1. Ag<sub>4</sub>Sn<sub>2</sub>Te<sub>5</sub> (R-3m): r²SCAN+rVV10 worst-axis ρ<sub>0λ</sub> 71.3 ×10⁻¹⁶ Ω m²
2. Ag<sub>2</sub>Hg<sub>2</sub>I<sub>3</sub> (C2/m): r²SCAN+rVV10 worst-axis ρ<sub>0λ</sub> 445 ×10⁻¹⁶ Ω m²
3. Pd5Pt4Ga4 (I4/m): r2SCAN worst-axis ρ<sub>0λ</sub> 16.4 ×10⁻¹⁶ Ω m²
4. BaCuF<sub>6</sub> (R-3m): r2SCAN worst-axis ρ<sub>0λ</sub> 741 ×10⁻¹⁶ Ω m², transport spin polarization 100 %
5. SrBi2 (P21/m): r²SCAN+rVV10 worst-axis ρ<sub>0λ</sub> 137 ×10⁻¹⁶ Ω m²
6. VSiTe (P4/nmm): r²SCAN+rVV10 worst-axis ρ<sub>0λ</sub> 52.3 ×10⁻¹⁶ Ω m²
7. Au<sub>4</sub>Ga<sub>2</sub>Sn (R-3m): r2SCAN worst-axis ρ<sub>0λ</sub> 10.9 ×10⁻¹⁶ Ω m²
8. Sc<sub>3</sub>MgGa<sub>2</sub> (P4/mmm): r2SCAN worst-axis ρ<sub>0λ</sub> 40.6 ×10⁻¹⁶ Ω m²
9. LiAmSe<sub>2</sub> (R-3m): r2SCAN worst-axis ρ<sub>0λ</sub> 49.1 ×10⁻¹⁶ Ω m², transport spin polarization 100 %
10. Co2NiGe (P4/mmm): r2SCAN worst-axis ρ<sub>0λ</sub> 23.9 ×10⁻¹⁶ Ω m²
11. TbMnSi (P4/nmm): r2SCAN worst-axis ρ<sub>0λ</sub> 79.1 ×10⁻¹⁶ Ω m²
12. Ba<sub>2</sub>MgIn<sub>3</sub> (Cm): r2SCAN worst-axis ρ<sub>0λ</sub> 42.7 ×10⁻¹⁶ Ω m²
13. SrAl<sub>2</sub>H<sub>2</sub> (P-3m1): r2SCAN worst-axis ρ<sub>0λ</sub> 164 ×10⁻¹⁶ Ω m²
14. Sr8PtN4 (R-3m): r²SCAN+rVV10 worst-axis ρ<sub>0λ</sub> 294 ×10⁻¹⁶ Ω m²
15. Hf<sub>2</sub>ZrRu<sub>3</sub> (P4/mmm): r2SCAN worst-axis ρ<sub>0λ</sub> 21.7 ×10⁻¹⁶ Ω m²
16. Mg<sub>3</sub>Au<sub>2</sub>Ga (P4/mmm): r2SCAN worst-axis ρ<sub>0λ</sub> 10.2 ×10⁻¹⁶ Ω m²
17. Nb<sub>2</sub>Mn<sub>3</sub>Pt (P6<sub>3</sub>/mmc): r2SCAN worst-axis ρ<sub>0λ</sub> 31.1 ×10⁻¹⁶ Ω m²
18. CaPtCuSi2 (I-4m2): r2SCAN worst-axis ρ<sub>0λ</sub> 12.2 ×10⁻¹⁶ Ω m²
19. Cu<sub>3</sub>OF<sub>5</sub> (P-1): r2SCAN worst-axis ρ<sub>0λ</sub> 624 ×10⁻¹⁶ Ω m², transport spin polarization -100 %
20. Ca<sub>3</sub>ScHf<sub>2</sub>P<sub>6</sub> (C2/m): r2SCAN worst-axis ρ<sub>0λ</sub> 63.9 ×10⁻¹⁶ Ω m²
21. Y<sub>3</sub>Co<sub>2</sub>Al<sub>5</sub> (P4/mbm): r2SCAN worst-axis ρ<sub>0λ</sub> 45.6 ×10⁻¹⁶ Ω m²
22. Ag3Au4Ga (I4/mmm): r2SCAN worst-axis ρ<sub>0λ</sub> 16.8 ×10⁻¹⁶ Ω m²
23. NiCuZn<sub>4</sub> (C2/m): r2SCAN worst-axis ρ<sub>0λ</sub> 11.9 ×10⁻¹⁶ Ω m²
24. BaIn<sub>2</sub>Al (Cmcm): r2SCAN worst-axis ρ<sub>0λ</sub> 43.2 ×10⁻¹⁶ Ω m²